tetragonal Ru2Al3 (I4/mmm), F interstitial migration, slowest axis ∥ [001]; PBEsol + harmonic transition-state theory on rescaled r2SCAN geometries and vibrations (remark: not checked against measurements; the barrier differs much at the rougher settings that chose the path; most of the impurity would be trapped at vacancies, so a measured diffusivity would be lower); log₁₀[D(100 °C)/(m² s⁻¹)]: -35.5; log₁₀[D(400 °C)/(m² s⁻¹)]: -22.7; log₁₀[D(800 °C)/(m² s⁻¹)]: -16.8; diffusion Ea (local Arrhenius slope, 400 °C): 2.13 eV; log₁₀[D₀/(m² s⁻¹)] at 400 °C: -6.8
TiSi2 (Fddd), Cl migration by the interstitial mechanism, at rest Cl takes a site of Si and pushes that atom out, with a the shortest axis and c the longest, in the fastest direction, along [001]; r2SCAN+rVV10 + harmonic transition-state theory on rescaled r2SCAN geometries and vibrations (remark: not checked against measurements; most of the impurity would be trapped at vacancies, so a measured diffusivity would be lower); log₁₀[D(100 °C)/(m² s⁻¹)]: -24.1; log₁₀[D(400 °C)/(m² s⁻¹)]: -16.5; log₁₀[D(800 °C)/(m² s⁻¹)]: -13.1; diffusion Ea (local Arrhenius slope, 400 °C): 1.25 eV; log₁₀[D₀/(m² s⁻¹)] at 400 °C: -7.2
hexagonal Ru (P63/mmc), O interstitial migration, slowest axis, ∥ (001) plane; r2SCAN + harmonic transition-state theory (remark: this method missed its lab check on diffusivities; reaching this path from the most stable site may cost more); log₁₀[D(100 °C)/(m² s⁻¹)]: -25.7; log₁₀[D(400 °C)/(m² s⁻¹)]: -17.0; log₁₀[D(800 °C)/(m² s⁻¹)]: -13.0; diffusion Ea (local Arrhenius slope, 400 °C): 1.44 eV; log₁₀[D₀/(m² s⁻¹)] at 400 °C: -6.2
Hf (P63/mmc), H migration by the interstitial mechanism, no tunneling, in the fastest direction, nearly isotropic; PBEsol + harmonic transition-state theory on rescaled r2SCAN geometries and vibrations (remark: the same calculation in r2SCAN missed its lab check on activation energies); log₁₀[D(100 °C)/(m² s⁻¹)]: -12.7; log₁₀[D(400 °C)/(m² s⁻¹)]: -9.8; log₁₀[D(800 °C)/(m² s⁻¹)]: -8.4; diffusion Ea (local Arrhenius slope, 400 °C): 0.48 eV; log₁₀[D₀/(m² s⁻¹)] at 400 °C: -6.1
TiAlN2 (I41/amd), O migration by the interstitial mechanism, at rest O takes a site of N and pushes that atom out, in the slowest direction, along [001]; r2SCAN+rVV10 + harmonic transition-state theory on rescaled r2SCAN geometries and vibrations (remark: not checked against measurements; most of the impurity would be trapped at vacancies, so a measured diffusivity would be lower); log₁₀[D(100 °C)/(m² s⁻¹)]: -41.1; log₁₀[D(400 °C)/(m² s⁻¹)]: -25.6; log₁₀[D(800 °C)/(m² s⁻¹)]: -18.4; diffusion Ea (local Arrhenius slope, 400 °C): 2.57 eV; log₁₀[D₀/(m² s⁻¹)] at 400 °C: -6.3
hexagonal TaN (P-62m), H interstitial migration, without tunneling correction, fastest diffusion direction [001]; r2SCAN + harmonic transition-state theory (remark: not checked against measurements); log₁₀[D(100 °C)/(m² s⁻¹)]: -38.3; log₁₀[D(400 °C)/(m² s⁻¹)]: -23.8; log₁₀[D(800 °C)/(m² s⁻¹)]: -17.0; diffusion Ea (local Arrhenius slope, 400 °C): 2.43 eV; log₁₀[D₀/(m² s⁻¹)] at 400 °C: -5.6
hexagonal VN (P-6m2), H interstitial migration, slowest diffusion direction, in the (001) plane, tunneling neglected; r2SCAN + harmonic transition-state theory (remark: not checked against measurements); log₁₀[D(100 °C)/(m² s⁻¹)]: -30.8; log₁₀[D(400 °C)/(m² s⁻¹)]: -19.5; log₁₀[D(800 °C)/(m² s⁻¹)]: -14.3; diffusion Ea (local Arrhenius slope, 400 °C): 1.87 eV; log₁₀[D₀/(m² s⁻¹)] at 400 °C: -5.5
cubic RuSi (Pm-3m), B interstitial migration; r2SCAN + harmonic transition-state theory (remark: not checked against measurements; most of the impurity would be trapped at vacancies, so a measured diffusivity would be lower); log₁₀[D(100 °C)/(m² s⁻¹)]: -27.9; log₁₀[D(400 °C)/(m² s⁻¹)]: -18.1; log₁₀[D(800 °C)/(m² s⁻¹)]: -13.6; diffusion Ea (local Arrhenius slope, 400 °C): 1.62 eV; log₁₀[D₀/(m² s⁻¹)] at 400 °C: -6.0
hexagonal MoP (P-6m2), H interstitial migration, slowest diffusion direction, in the (001) plane, tunneling neglected; RPBE + harmonic transition-state theory on rescaled r2SCAN geometries and vibrations (remark: not checked against measurements); log₁₀[D(100 °C)/(m² s⁻¹)]: -28.1; log₁₀[D(400 °C)/(m² s⁻¹)]: -18.1; log₁₀[D(800 °C)/(m² s⁻¹)]: -13.5; diffusion Ea (local Arrhenius slope, 400 °C): 1.66 eV; log₁₀[D₀/(m² s⁻¹)] at 400 °C: -5.7
cubic RhAl (Pm-3m), H interstitial migration, tunneling neglected; r2SCAN + harmonic transition-state theory (remark: not checked against measurements); log₁₀[D(100 °C)/(m² s⁻¹)]: -11.5; log₁₀[D(400 °C)/(m² s⁻¹)]: -9.3; log₁₀[D(800 °C)/(m² s⁻¹)]: -8.3; diffusion Ea (local Arrhenius slope, 400 °C): 0.36 eV; log₁₀[D₀/(m² s⁻¹)] at 400 °C: -6.6
hexagonal Re (P63/mmc), H interstitial migration, slowest diffusion direction, in the (001) plane, tunneling neglected; r2SCAN + harmonic transition-state theory (remark: this method missed its lab check on activation energies); log₁₀[D(100 °C)/(m² s⁻¹)]: -16.9; log₁₀[D(400 °C)/(m² s⁻¹)]: -12.1; log₁₀[D(800 °C)/(m² s⁻¹)]: -9.9; diffusion Ea (local Arrhenius slope, 400 °C): 0.79 eV; log₁₀[D₀/(m² s⁻¹)] at 400 °C: -6.1
tetragonal TiAl (P4/mmm), S interstitial migration, slowest axis, ∥ (001) plane; PBEsol + harmonic transition-state theory on rescaled r2SCAN geometries and vibrations (remark: not checked against measurements; run without spin, though r2SCAN would give the crystal moments; most of the impurity would be trapped at vacancies, so a measured diffusivity would be lower); log₁₀[D(100 °C)/(m² s⁻¹)]: -31.9; log₁₀[D(400 °C)/(m² s⁻¹)]: -20.2; log₁₀[D(800 °C)/(m² s⁻¹)]: -14.8; diffusion Ea (local Arrhenius slope, 400 °C): 1.95 eV; log₁₀[D₀/(m² s⁻¹)] at 400 °C: -5.6
hexagonal Ti (P63/mmc), H interstitial migration, tunneling neglected, along the fastest diffusion direction, almost isotropic; PBEsol + harmonic transition-state theory on rescaled r2SCAN geometries and vibrations (remark: the same calculation in r2SCAN missed its lab check on activation energies); log₁₀[D(100 °C)/(m² s⁻¹)]: -13.9; log₁₀[D(400 °C)/(m² s⁻¹)]: -10.4; log₁₀[D(800 °C)/(m² s⁻¹)]: -8.8; diffusion Ea (local Arrhenius slope, 400 °C): 0.58 eV; log₁₀[D₀/(m² s⁻¹)] at 400 °C: -6.0
orthorhombic RhSi (Pnma), B interstitial migration, slowest axis ∥ [010]; r2SCAN+rVV10 + harmonic transition-state theory on rescaled r2SCAN geometries and vibrations (remark: not checked against measurements); log₁₀[D(100 °C)/(m² s⁻¹)]: -27.0; log₁₀[D(400 °C)/(m² s⁻¹)]: -17.8; log₁₀[D(800 °C)/(m² s⁻¹)]: -13.5; diffusion Ea (local Arrhenius slope, 400 °C): 1.53 eV; log₁₀[D₀/(m² s⁻¹)] at 400 °C: -6.3
tetragonal Ti2N (P42/mnm), H interstitial migration, slowest diffusion direction, in the (001) plane, tunneling neglected; r2SCAN + harmonic transition-state theory (remark: not checked against measurements; rough, as the barrier is comparable to kT); log₁₀[D(100 °C)/(m² s⁻¹)]: -19.4; log₁₀[D(400 °C)/(m² s⁻¹)]: -13.7; log₁₀[D(800 °C)/(m² s⁻¹)]: -11.1; diffusion Ea (local Arrhenius slope, 400 °C): 0.94 eV; log₁₀[D₀/(m² s⁻¹)] at 400 °C: -6.7
orthorhombic Ni2Si (Pnma), O interstitial migration, parallel to [010], where diffusion is fastest; PBEsol + harmonic transition-state theory on rescaled r2SCAN geometries and vibrations (remark: not checked against measurements); log₁₀[D(100 °C)/(m² s⁻¹)]: -20.2; log₁₀[D(400 °C)/(m² s⁻¹)]: -14.2; log₁₀[D(800 °C)/(m² s⁻¹)]: -11.5; diffusion Ea (local Arrhenius slope, 400 °C): 0.98 eV; log₁₀[D₀/(m² s⁻¹)] at 400 °C: -6.9